| formula | space group | functional | result |
|---|---|---|---|
| Nb3GaBa4O12 | Im-3m | DFT (r2SCAN) | spectral position of the reflectivity minimum 740 nm; reflectance R(λ_dip) 2 % |
| C13H14O3S | P-1 | r²SCAN+rVV10 | electron effective mass along a direction 12° from the reciprocal axis c* 1.6 m_0; electron effective mass m_e* at 21° to [110] 4.9 m_0; electron effective mass m_e* at 9° to [1−10] 19 m_0 |
| VNbC2 | R-3m | DFT (r2SCAN) | spectral reflectance R(λ) at 450 nm 47 %; spectral reflectance R(λ) at 550 nm 46 %; spectral reflectance R(λ) at 633 nm 44 %; spectral reflectance R(λ) at 650 nm 45 % |
| BiInIr2Nb2 | I-42d | r²SCAN shifted to the HSE06 gap | real part of the refractive index at 589 nm with the electric field perpendicular to c 6.08; refractive index along the c axis at 589 nm 6.30 |
| Nb3Gd2Ge4 | Pnma | DFT (r2SCAN) | net magnetization 0.0 μ_B/atom |
| SnCs2S4 | C2/m | r²SCAN+rVV10 | average volume per atom 34 Å³/atom |
| InZrSe2 | C2/m | r²SCAN+rVV10 | Im ε_inter at ħω = 3 eV 7.0; Im ε_inter at ħω = 5 eV 12 |
| AgRuY2 | P4/mmm | DFT (r2SCAN) | electric field gradient (EFG) V_zz at yttrium nuclei 4.06 ×10²¹ V/m²; η of the EFG at Y 0.66; electric field gradient (EFG) V_zz at ruthenium nuclei -6.59 ×10²¹ V/m²; η of the EFG at Ru 0.00; Ru quadrupolar coupling magnitude 73.3 MHz; highest-frequency Ru NQR line 22.0 MHz |
| Ta3B2 | P4/mbm | DFT (r2SCAN) | D(E_F) 0.24 per eV per atom |
| C6H15AgF6N3P | P-1 | hybrid DFT (HSE06) | computed energy gap 5.2 eV |
| Y2CuAg | Amm2 | DFT (r2SCAN) | number of 4d electrons per yttrium atom in filled states 2.1; Y 4d-band center vs. E_F (occupied states) -1.78 eV; number of 3d electrons per copper atom in filled states 9.7; Cu 3d-band center vs. E_F (occupied states) -3.20 eV; number of 4d electrons per silver atom in filled states 9.7; Ag 4d-band center vs. E_F (occupied states) -5.69 eV |
| CrNaK2H6 | Fm-3m | hybrid DFT (HSE06) | computed energy gap 4.8 eV |
| VCdKCl6 | Cc | r²SCAN+U+rVV10 shifted to the HSE06 gap | long-wavelength index of refraction 1.74; ε_inf 3.03; real part of the complex refractive index at 589 nm 1.78; zero-frequency electronic birefringence Δn(0) 0.028; birefringence at 589 nm 0.032; Abbe coefficient 28 |
| SnPtO4 | C2/m | r²SCAN+rVV10 shifted to the HSE06 gap | long-wavelength index of refraction 2.29; ε_inf 5.26; real part of the complex refractive index at 589 nm 2.38; zero-frequency electronic birefringence Δn(0) 0.425; birefringence at 589 nm 0.472; Abbe coefficient 22 |
| Bi2Pd7La | I4/mmm | DFT (r2SCAN) | minimum Pd–Bi interatomic distance 2.78 Å; minimum La–Pd interatomic distance 2.90 Å |
| CuHoSb2 | P4/nmm | DFT (r2SCAN) | lightness in the CIE L*a*b* color space 75; CIELAB a* (+ red, − green) 1; CIELAB yellow-blue coordinate b* 0.00; chroma C* 1 |